crystal; symmetry; system; method; result; measured
Hf3IrCu2; P-3m1, No. 164; -; r2SCAN meta-GGA; magnetization M 0.00 μB/atom; -
BiCdS2Cl; Pnma, No. 62; -; r²SCAN+rVV10; bulk modulus B 49 GPa; -
C14 Nb2Co3Si; -; -; r2SCAN meta-GGA; heat of formation -0.35 eV per atom; -
TiNi6Ge; P4/mmm, No. 123; -; r2SCAN meta-GGA; magnetization M 0.00 μB/atom; -
BaAg6Sn2; P4/mmm, No. 123; -; r²SCAN+rVV10; "density 8.43 g/cc; decomposition energy (negative if stable) 43 meV per atom; cohesive energy 3.34 eV per atom; total density of states (TDOS) at EF 0.28 per eV per atom"; -
LaMgRu; Cmce; -; r2SCAN meta-GGA; heat of formation -0.24 eV per atom; -
TiSn4O10; P-421m, No. 113; -; the study of doping limits (r²SCAN, against HSE06's band edges); "EF − EV at the p-type doping limit 1.54 eV; n-type doping limit below the CBM -0.85 eV"; -
cubic BAs; F-43m, No. 216; -; a search for surface states (r²SCAN); "calculated band gap narrowing due to unoccupied surface states 0.90 eV; calculated extent of occupied surface states into the band gap 0.00 eV; calculated energy range of the band gap covered by surface states 0.90 eV"; -
Cu2HgSiTe2Se2; C2; -; r2SCAN meta-GGA; volume per atom 25.2 Å³ per atom; -
AgHg2AlSe4; I-4; -; HSE06 hybrid DFT; calculated Eg (direct) 0.92 eV; -
ZrTiMo; Imma; (013) surface; r2SCAN meta-GGA; WF 3.74 eV; -
NiTeO4; P21/c; (11-1) surface; r2SCAN meta-GGA; surface formation energy 1.03 J/m^2; -
V2BC; Cmcm, No. 63; -; r2SCAN meta-GGA; heat of formation -0.72 eV per atom; -
post-perovskite Fe2O3(011); Cmcm, No. 63; -; r²SCAN+U+rVV10; surface formation energy 1.08 J/m^2; Fe2O3 (haematite, R-3c): mean surface energy 1.357 J/m² (surface free energy in vacuo)
SrCdSb; C2/m; -; r²SCAN+rVV10; calculated bandgap energy 0.48 eV; -
Sr3Al2O6; I4/mmm, No. 139; -; G₀W₀@r²SCAN; calculated QP gap at the G0W0 level 4.57 eV; Sr3Al2O6 (Pa-3): band gap 6.3 eV